We ran DFT-r2SCAN on a Ga atom (bonded to 4 O; 2.58 Å from the defect) at interstitial H (charge +1; as a hydroxyl; nearest metals In at 2.3 Å, Ga at 2.4 Å, In at 2.5 Å, Ga at 2.6 Å and Ga at 2.9 Å) in a-InGaZnO4 (remark: such values missed their lab check; a learned potential made the glass) and found that its C_Q(⁷¹Ga) is -21.9 MHz and its asymmetry parameter η of the electric field gradient tensor is 0.41.
When a Ga atom (bonded to 5 O at 1.89 to 2.01 Å) in a-Ga2O3 (defect-free, melt-quenched sample 1) is calculated with DFT-r2SCAN (remark: such values missed their lab check; a learned potential made the glass), the C_Q(⁷¹Ga) is 11.8 MHz and the asymmetry parameter η of the electric field gradient tensor is 0.29.
We ran HSE06 on r²SCAN geometries on a Ga atom (bonded to 5 O; to 4 O without the defect; 2.50 Å from the defect) at interstitial H (charge -1; as a hydroxyl; nearest metals Ga at 2.5 Å, In at 2.6 Å, Ga at 2.6 Å, In at 2.8 Å and Ga at 2.9 Å) in amorphous In-Ga mixed oxide with a molar In-to-Ga ratio of 1:2 (remark: such values missed their lab check; a learned potential made the glass; metals trap two of the electrons, and in HSE06 such forms are almost never as stable as charge +1; includes a lasting rearrangement of the glass) and found that its C_Q(⁷¹Ga) is -14.2 MHz.